MoTe2 (P-6m2, no. 187), 2D form, 2 monolayers / DFT-LDA / E_vac − E_VBM: 5.14 eV; vs expt.: MoTe2 (P63/mmc): ionisation energy = 4.9 eV ((0001) face, photoemission)
CdHgS2 (Pna21, no. 33), (100) face, 7.2 Å thick layer / r2SCAN meta-GGA / E_vac − E_VBM: 5.98 eV
LiBaBi (P4/nmm, no. 129), (100) face, 12.4 Å thick layer / HISS / E_vac − E_VBM: 3.19 eV
Cs4KH5 (R-3m, no. 166), (11-20) face, 4.3 Å thick layer / HSE06 hybrid DFT / E_vac − E_VBM: 3.79 eV
Rb2KRhCl6 (P-3m1, no. 164), (11-20) face, 10.5 Å thick layer / HSE06 hybrid DFT / E_vac − E_VBM: 6.81 eV
CsICl6 (R-3m), (11-20) surface, 5.0 Å film / DFT-LDA / E_vac − E_VBM: 7.44 eV
Sn2Ge2S3Se5 (Pm, no. 6), 2D form, 1 monolayer / HSEsol (remark: doubtful) / E_vac − E_VBM: 6.62 eV
CdZnTe2 (Pmc21, no. 26), (110) face, 11.5 Å thick layer / TASK / E_vac − E_VBM: 5.48 eV
LiScI4 (C2/m, no. 12), 2D form, 4 monolayers / DFT-LDA / E_vac − E_VBM: 6.31 eV
Cs2TeCl4I2 (I4/mmm, no. 139), (101) face, 18.8 Å thick layer / HSE06 hybrid DFT / E_vac − E_VBM: 6.19 eV
SiO2 (P21/c), (001) surface, 4.1 Å film / r2SCAN meta-GGA / E_vac − E_VBM: 8.68 eV; vs expt.: SiO2 (amorphous): ionisation energy = 9.4 eV
InBP2 (R3m), (11-20) surface, 9.1 Å film / DFT (PBEsol) / E_vac − E_VBM: 4.88 eV
Nb3TeI7 (P3m1, no. 156), 2D form, 2 monolayers / rVV10 (remark: doubtful) / E_vac − E_VBM: 4.43 eV
TlCdBr3 (Pnma, no. 62), (001) face, 15.2 Å thick layer / WC / E_vac − E_VBM: 6.21 eV
ScPS4, 2D form / HSE06 hybrid DFT / E_vac − E_VBM: 7.21 eV
Cd2HgTe3 (Cc, no. 9), (010) face, 20.7 Å thick layer / mBEEF / E_vac − E_VBM: 5.53 eV